PET-OMat-S+D3(BJ) (machine-learned potential) predicts that Zn2Mg4S3Te3 in P3m1, #156 has a polycrystalline shear modulus in the Voigt-Reuss-Hill approximation of 15.85 GPa, a Young's modulus E in the Hill approximation of 43.09 GPa, a second-order elastic constant C11 of 82.91 GPa, a second-order elastic constant C12 of 41.24 GPa, a second-order elastic constant C13 of 31.43 GPa and a second-order elastic constant C33 of 85.26 GPa.

PET-OMat-S (machine-learned potential) predicts that Mo6RuNb in P4/mmm, #123 has a polycrystalline shear modulus in the Voigt-Reuss-Hill approximation of 97.97 GPa, a Young's modulus E in the Hill approximation of 258.5 GPa, a second-order elastic constant C11 of 365.8 GPa, a second-order elastic constant C12 of 188.2 GPa, a second-order elastic constant C13 of 163.3 GPa and a second-order elastic constant C33 of 384.7 GPa.

r2SCAN gives Pb2BaTe2Se in Immm, #71 a polycrystalline shear modulus in the Voigt-Reuss-Hill approximation of 17.32 GPa, a Young's modulus E in the Hill approximation of 45.43 GPa, an isotropic Poisson ratio (VRH) of 0.311, a vL (polycrystal) of 3.035 km/s and a polycrystalline transverse sound velocity of 1.588 km/s.

CHGNet 0.3.0+D3(BJ) (machine-learned potential) predicts that Kr in Fm-3m, #225 (under an applied pressure of 4 GPa) has a polycrystalline shear modulus in the Voigt-Reuss-Hill approximation of 3.69 GPa, a Young's modulus E in the Hill approximation of 10.27 GPa, a second-order elastic constant C11 of 19.19 GPa, a second-order elastic constant C12 of 14.45 GPa, a second-order elastic constant C44 of 4.96 GPa and an isotropic Poisson ratio (VRH) of 0.393.

LDA predicts that Mn4YBaP4 in P4/mmm, #123 (remark: doubtful) has a polycrystalline shear modulus in the Voigt-Reuss-Hill approximation of 67.12 GPa, a Young's modulus E in the Hill approximation of 170.0 GPa, a second-order elastic constant C11 of 250.8 GPa, a second-order elastic constant C12 of 74.91 GPa, a second-order elastic constant C13 of 85.56 GPa and a second-order elastic constant C33 of 138.0 GPa.

MACE-MPA-0 (machine-learned potential) gives BiGa3Te2 in I4/mmm, #139 a polycrystalline shear modulus in the Voigt-Reuss-Hill approximation of 18.30 GPa, a Young's modulus E in the Hill approximation of 47.97 GPa, a second-order elastic constant C11 of 63.03 GPa, a second-order elastic constant C12 of 40.82 GPa, a second-order elastic constant C13 of 18.55 GPa and a second-order elastic constant C33 of 99.28 GPa.

PET-OMat-S (machine-learned potential) gives Zn6SSe2Te3 in Pm, #6 a polycrystalline shear modulus in the Voigt-Reuss-Hill approximation of 24.56 GPa, a Young's modulus E in the Hill approximation of 63.19 GPa, an isotropic Poisson ratio (VRH) of 0.286, a vL (polycrystal) of 3.984 km/s, a polycrystalline transverse sound velocity of 2.180 km/s and a θD^el of 244.8 K.

PBEsol predicts that diamond cubic Si in Fd-3m, #227 has a polycrystalline shear modulus in the Voigt-Reuss-Hill approximation of 61.62 GPa, a Young's modulus E in the Hill approximation of 151.6 GPa, a second-order elastic constant C11 of 156.4 GPa, a second-order elastic constant C12 of 62.38 GPa and a second-order elastic constant C44 of 73.84 GPa. In experiments on it, the shear modulus is 66.6 GPa (isotropic aggregate from single-crystal elastic data), the Young's modulus is 160 GPa (diamond), the C11 is 166 GPa (single crystal, 300 K), the C12 is 64 GPa (cubic, single crystal, 298 K, adiabatic) and the C44 is 79.6 GPa (single crystal, 298 K, adiabatic).

PET-OMAD-S (machine-learned potential) gives AlGaBP3 in Cm, #8 (same cell size and shape as GaAlBAs3) a polycrystalline shear modulus in the Voigt-Reuss-Hill approximation of 51.68 GPa, a Young's modulus E in the Hill approximation of 118.2 GPa, an isotropic Poisson ratio (VRH) of 0.143, a vL (polycrystal) of 6.588 km/s, a polycrystalline transverse sound velocity of 4.251 km/s and a θD^el of 517.0 K.

MACE-MPA-0 (machine-learned potential) gives V2AlB2 in Cmmm a polycrystalline shear modulus in the Voigt-Reuss-Hill approximation of 154.3 GPa, a Young's modulus E in the Hill approximation of 383.8 GPa, an isotropic Poisson ratio (VRH) of 0.243, a vL (polycrystal) of 9.640 km/s, a polycrystalline transverse sound velocity of 5.615 km/s and a θD^el of 854.8 K.

SG4 predicts that Ca8Pt in Fm-3m has a polycrystalline shear modulus in the Voigt-Reuss-Hill approximation of 10.51 GPa, a Young's modulus E in the Hill approximation of 26.88 GPa, a second-order elastic constant C11 of 29.66 GPa, a second-order elastic constant C12 of 15.56 GPa, a second-order elastic constant C44 of 13.73 GPa and an isotropic Poisson ratio (VRH) of 0.279.

PET-OMat-S (machine-learned potential) predicts that SrCoGaO6 in P-31c has a polycrystalline shear modulus in the Voigt-Reuss-Hill approximation of 29.84 GPa, a Young's modulus E in the Hill approximation of 80.17 GPa, a maximum zone-centre vibrational frequency of the computational cell of 561.5 cm⁻¹, an E − E(P312 ordering) of -0.729 meV per atom, an isotropic Poisson ratio (VRH) of 0.343 and a vL (polycrystal) of 5.378 km/s.

LDA+U predicts that UKF6 in R-3, #148 (remark: doubtful) has a polycrystalline shear modulus in the Voigt-Reuss-Hill approximation of 12.49 GPa, a Young's modulus E in the Hill approximation of 32.33 GPa, a second-order elastic constant C11 of 60.44 GPa, a second-order elastic constant C12 of 20.93 GPa, a second-order elastic constant C13 of 5.49 GPa and a second-order elastic constant C33 of 53.26 GPa.

rVV10 predicts that C10H8BrNO2S in P-1 has a polycrystalline shear modulus in the Voigt-Reuss-Hill approximation of 4.06 GPa, a Young's modulus E in the Hill approximation of 10.92 GPa and an isotropic Poisson ratio (VRH) of 0.344.

SevenNet-l3i5 (machine-learned potential) predicts that Ni4S in P-42_1c, #114 has a polycrystalline shear modulus in the Voigt-Reuss-Hill approximation of 52.90 GPa, a Young's modulus E in the Hill approximation of 142.6 GPa, a second-order elastic constant C11 of 222.3 GPa, a second-order elastic constant C12 of 123.7 GPa, a second-order elastic constant C13 of 121.9 GPa and a second-order elastic constant C33 of 227.8 GPa.

MACE-MPA-0 (machine-learned potential) predicts that SnHgCu2S2Te2 in Fmm2, #42 has a polycrystalline shear modulus in the Voigt-Reuss-Hill approximation of 14.54 GPa, a Young's modulus E in the Hill approximation of 39.42 GPa, an isotropic Poisson ratio (VRH) of 0.356, a vL (polycrystal) of 3.287 km/s, a polycrystalline transverse sound velocity of 1.555 km/s and a θD^el of 174.9 K.

SevenNet-l3i5 (machine-learned potential) predicts that Cu3Lu2Y in P4/mmm, #123 has a polycrystalline shear modulus in the Voigt-Reuss-Hill approximation of 25.46 GPa, a Young's modulus E in the Hill approximation of 68.59 GPa, a second-order elastic constant C11 of 111.5 GPa, a second-order elastic constant C12 of 56.66 GPa, a second-order elastic constant C13 of 56.84 GPa and a second-order elastic constant C33 of 109.7 GPa.

SevenNet-l3i5 (machine-learned potential) gives CrRh4RuAl2 in P4/mmm a polycrystalline shear modulus in the Voigt-Reuss-Hill approximation of 68.10 GPa, a Young's modulus E in the Hill approximation of 183.6 GPa, a second-order elastic constant C11 of 253.0 GPa, a second-order elastic constant C12 of 154.4 GPa, a second-order elastic constant C13 of 187.8 GPa and a second-order elastic constant C33 of 254.9 GPa.

MACE-MPA-0 (machine-learned potential) gives Pb7S2Se2Te3 in R-3m, #166 a polycrystalline shear modulus in the Voigt-Reuss-Hill approximation of 21.61 GPa, a Young's modulus E in the Hill approximation of 55.38 GPa, a second-order elastic constant C11 of 69.08 GPa, a second-order elastic constant C12 of 24.49 GPa, a second-order elastic constant C13 of 32.87 GPa and a second-order elastic constant C33 of 60.79 GPa.

PET-OMat-S (machine-learned potential) predicts that YAlCo in Pnma, #62 has a polycrystalline shear modulus in the Voigt-Reuss-Hill approximation of 45.03 GPa, a Young's modulus E in the Hill approximation of 116.0 GPa, an isotropic Poisson ratio (VRH) of 0.288, a vL (polycrystal) of 5.302 km/s, a polycrystalline transverse sound velocity of 2.894 km/s and a θD^el of 366.7 K.

GFN1-xTB (tight binding) predicts that SiGe11 in C222, #21 has a polycrystalline shear modulus in the Voigt-Reuss-Hill approximation of 34.10 GPa, a Young's modulus E in the Hill approximation of 87.83 GPa, an isotropic Poisson ratio (VRH) of 0.288, an empirical-model Hv of 5.149 GPa, a vL (polycrystal) of 4.915 km/s and a polycrystalline transverse sound velocity of 2.683 km/s.

MACE-MPA-0 (machine-learned potential) predicts that HfCdF6 in R-3, #148 has a polycrystalline shear modulus in the Voigt-Reuss-Hill approximation of 14.16 GPa, a Young's modulus E in the Hill approximation of 31.96 GPa, an isotropic Poisson ratio (VRH) of 0.129, a vL (polycrystal) of 2.618 km/s, a polycrystalline transverse sound velocity of 1.709 km/s and a θD^el of 215.5 K.

MACE-MPA-0 (machine-learned potential) gives Ni3Mg3P4 in P-43m, #215 a polycrystalline shear modulus in the Voigt-Reuss-Hill approximation of 26.19 GPa, a Young's modulus E in the Hill approximation of 71.83 GPa, a second-order elastic constant C11 of 125.5 GPa, a second-order elastic constant C12 of 76.81 GPa, a second-order elastic constant C44 of 27.51 GPa and an isotropic Poisson ratio (VRH) of 0.371.

PET-OMat-S (machine-learned potential) predicts that Ga2Ag2Pr in I4/mmm, #139 has a polycrystalline shear modulus in the Voigt-Reuss-Hill approximation of 22.50 GPa, a Young's modulus E in the Hill approximation of 61.30 GPa, a second-order elastic constant C11 of 92.35 GPa, a second-order elastic constant C12 of 60.80 GPa, a second-order elastic constant C13 of 67.48 GPa and a second-order elastic constant C33 of 92.18 GPa.

PET-MAD-S 1.6 (machine-learned potential) predicts that PbSr5Se6 in P-31m, #162 has a polycrystalline shear modulus in the Voigt-Reuss-Hill approximation of 24.61 GPa, a Young's modulus E in the Hill approximation of 62.36 GPa, a second-order elastic constant C11 of 69.89 GPa, a second-order elastic constant C12 of 33.11 GPa, a second-order elastic constant C13 of 25.59 GPa and a second-order elastic constant C33 of 95.25 GPa.

LDA gives ZnPb2O3 in P-3m1, #164 (remark: doubtful: the cell is unstable against strain in DFT) a polycrystalline shear modulus in the Voigt-Reuss-Hill approximation of 21.43 GPa, a Young's modulus E in the Hill approximation of 60.90 GPa, a second-order elastic constant C11 of 139.5 GPa, a second-order elastic constant C12 of 129.7 GPa, a second-order elastic constant C13 of 103.6 GPa and a second-order elastic constant C33 of 213.0 GPa.

PET-OMAD-S (machine-learned potential) gives Li5La in F-43m, #216 a polycrystalline shear modulus in the Voigt-Reuss-Hill approximation of 4.23 GPa, a Young's modulus E in the Hill approximation of 11.62 GPa, a second-order elastic constant C11 of 19.13 GPa, a second-order elastic constant C12 of 13.20 GPa, a second-order elastic constant C44 of 5.38 GPa and an isotropic Poisson ratio (VRH) of 0.372.

r2SCAN gives SrB2S4 in Cccm, #66 a polycrystalline shear modulus in the Voigt-Reuss-Hill approximation of 28.74 GPa, a Young's modulus E in the Hill approximation of 71.99 GPa, a ΔE relative to R-3 of -8.63 meV per atom, an isotropic Poisson ratio (VRH) of 0.253 and a vL (polycrystal) of 5.498 km/s.

MACE-MPA-0 (machine-learned potential) predicts that BaLi4Se3 in Cmcm has a polycrystalline shear modulus in the Voigt-Reuss-Hill approximation of 22.13 GPa, a Young's modulus E in the Hill approximation of 54.68 GPa, an isotropic Poisson ratio (VRH) of 0.235, a vL (polycrystal) of 4.115 km/s, a polycrystalline transverse sound velocity of 2.422 km/s and a θD^el of 284.7 K.

PET-OMat-S (machine-learned potential) gives Mg2Pu in Fd-3m, #227 a polycrystalline shear modulus in the Voigt-Reuss-Hill approximation of 21.42 GPa, a Young's modulus E in the Hill approximation of 53.78 GPa, a second-order elastic constant C11 of 64.74 GPa, a second-order elastic constant C12 of 22.59 GPa, a second-order elastic constant C44 of 21.65 GPa and an isotropic Poisson ratio (VRH) of 0.255.

PET-OMAD-S+D3(BJ) (machine-learned potential) gives Zn8SSe2Te5 in Pmm2, #25 a polycrystalline shear modulus in the Voigt-Reuss-Hill approximation of 25.31 GPa, a Young's modulus E in the Hill approximation of 66.52 GPa, an isotropic Poisson ratio (VRH) of 0.314, a vL (polycrystal) of 4.036 km/s, a polycrystalline transverse sound velocity of 2.102 km/s and a θD^el of 241.2 K.

MACE-MPA-0 (machine-learned potential) predicts that ZnBeSi2As4 in P1, #1 has a polycrystalline shear modulus in the Voigt-Reuss-Hill approximation of 37.10 GPa, a Young's modulus E in the Hill approximation of 95.51 GPa, a maximum zone-centre vibrational frequency of the computational cell of 477.2 cm⁻¹, an E − E(I-4 ordering) of -0.678 meV per atom, an isotropic Poisson ratio (VRH) of 0.287 and a vL (polycrystal) of 5.387 km/s.